Calculated properties

When Pd₃Ag₃O₈ (space group R-3m) is calculated with r²SCAN, the ρ is 7.15 g/cm3, the cohesive energy is 3.47 eV atom⁻¹ and the density of states at the Fermi energy is 0.311 per eV per atom. We ran r²SCAN on Pt2HfIn (space group P63/mmc) and found that its ρ is 15.33 g/cm3, its formation energy ΔEcp relative to the most competing phases is 48 meV per atom, its cohesive energy is 5.96 eV atom⁻¹ and its density of states at the Fermi energy is 0.46 per eV per atom. When lithium indate (LiInO₂) (space group P4₁2₁2) is calculated with r²SCAN, the ρ is 4.75 g/cm3, the formation energy ΔEcp relative to the most competing phases is 102 meV per atom and the cohesive energy is 4.26 eV atom⁻¹. We ran r2SCAN+D4 on CN₂S₂Cl₂ (space group P-1) and found that its ρ is 2.08 g/cm3. When Al₂Be₁₀C₅N₂ (space group R3m) is calculated with r²SCAN, the ρ is 2.69 g/cm3, the formation energy ΔEcp relative to the most competing phases is 39 meV per atom and the cohesive energy is 5.42 eV atom⁻¹. When Sr₂As₂O₃Se₂ (space group C2/c) is calculated with r²SCAN, the ρ is 4.58 g/cm3, the formation energy ΔEcp relative to the most competing phases is 49 meV per atom and the cohesive energy is 4.35 eV atom⁻¹. We ran r2SCAN+U on FeRbF₅ (space group Immm) and found that its ρ is 3.68 g/cm3. We ran PBE on Mn₂RbS₄ (space group P2/m) and found that its ρ is 3.40 g/cm3, its cohesive energy is 3.74 eV atom⁻¹ and its density of states at the Fermi energy is 0.50 per eV per atom.